First-principles data

Cr3Sn (Pm-3n); MACE-MPA-0 (machine-learned potential); G_VRH: 34.82 GPa; polycrystalline Young's modulus (Hill): 97.64 GPa; elastic stiffness constant C11: 248.7 GPa; elastic stiffness constant C12: 125.0 GPa; elastic stiffness constant C44: 23.23 GPa; polycrystalline Poisson's ratio ν (Hill average): 0.402
WNb2TaSe8 (P-6m2); rev-vdW-DF2; cell volume per atom: 21.8 A^3/atom